r²SCAN run on Zn3GaN3 [C2/c] finished: density ρ = 6.28 g/cm³, energy of cohesion = 3.27 eV atom⁻¹
r²SCAN run on Ga₂Sr₂Si₃O₉ [R3, #146] finished: E_f = -2.64 eV atom⁻¹
r²SCAN+DMFT at 600 K with a fixed double counting run on hafnium titanium niobium selenide HfTi₂Nb₅Se₁₂ [P321, #150], double counting: fixed, bands: r2scan, kelvin: 600 finished: magnetic-ion contribution to the states at the poorer edge of the DMFT gap (0 if there is no gap or a wide band sets it) = 0.00 %
r²SCAN run on molybdenum silicide MoSi₃ [I4/mmm, #139] finished: atomic volume = 15.3 Å³/atom
r²SCAN run on tetragonal V₂FeO₄, (101) surface finished: work function Φ = 3.47 eV
r²SCAN run on vanadium palladium germanide VPd₂Ge₃ [Pmc2₁, #26], NSP calculation finished: density ρ = 8.65 g/cm³, energy of cohesion = 4.43 eV atom⁻¹, total DOS at the Fermi energy = 0.407 per eV per atom
r²SCAN run on copper hafnium oxide Cu₂HfO₃ [P2₁/c, #14] finished: E_f = -2.08 eV atom⁻¹
r²SCAN+rVV10 run on magnesium vanadium selenide MgV₂Se₄ [C2/m, #12] finished: calculated min. direct gap = 0.63 eV
HSE06+D3 run on ReBr₂Cl₂ [P2/m, #10] finished: highest magnetic moment on any atom = 1.11 μ_B, magnetisation μ0M = 0.00 T
r²SCAN+U run on MnSi2B2O8 [P21/c] finished: density ρ = 3.28 g/cm³, energy above the lowest-energy combination of other phases = 29 meV per atom
r²SCAN+rVV10 run on TaO₅N [P-1, #2] finished: atomic volume = 11.3 Å³/atom
r²SCAN run on Fe-Rh compound Fe₃Rh₄ [R-3, #148] finished: net magnetization = 2.02 μB per atom
r²SCAN run on La-Rh-Pt compound La₃Rh₂Pt [P6₃/mcm, #193] finished: E_f = -0.95 eV atom⁻¹
r²SCAN+rVV10 run on Ge₂Bi₅ [R-3m, #166] finished: density ρ = 9.68 g/cm³, energy above the lowest-energy combination of other phases = 174 meV per atom, energy of cohesion = 2.81 eV atom⁻¹, total DOS at the Fermi energy = 0.50 per eV per atom
r²SCAN run on manganese monogermanide [P4/mmm, #123] finished: E_f = -0.03 eV atom⁻¹
r²SCAN run on ordered Sc₀.₇₅Ga₀.₂₅N [R3m, #160] finished: net magnetization = 0.00 μB per atom
r²SCAN+U run on Sr3CaFe2Re2O11 [P4/mmm] finished: highest magnetic moment on any atom = 3.66 μ_B, magnetisation μ0M = 0.00 T, absolute spin polarisation at the Fermi level = 0.00 %, magnetic energy difference ΔE = E_other − EFM (lowest-energy other order) = -160 meV per magnetic atom
r²SCAN+rVV10 run on Cu2ZnAs2 [I4/mmm] finished: calculated energy band gap = 0.00 eV
r²SCAN run on B₂S [I4₁/amd, #141], (105) surface (remark: may be polar) finished: surface energy per unit area = 1.79 J/m2
GGA-PBEsol run on SrCrC2 [P63/mmc] finished: atomic volume = 12.7 Å³/atom
r²SCAN run on platinum selenide PtSe [P4₂/mmc, #131] finished: net magnetization = 0.00 μB per atom
r²SCAN+rVV10 run on mercury beryllium selenide Hg₇BeSe₈ [F-43m, #216] finished: E_f = -0.28 eV atom⁻¹
r²SCAN run on lithium oxide Li₃O [P4/nmm, #129] finished: density ρ = 1.38 g/cm³, energy above the lowest-energy combination of other phases = 22 meV per atom, energy of cohesion = 3.36 eV atom⁻¹, total DOS at the Fermi energy = 0.13 per eV per atom
r²SCAN+rVV10 run on zinc aluminum arsenide Zn₃AlAs₃ [I-4m2, #119] finished: density ρ = 5.11 g/cm³, energy above the lowest-energy combination of other phases = 15 meV per atom, energy of cohesion = 2.87 eV atom⁻¹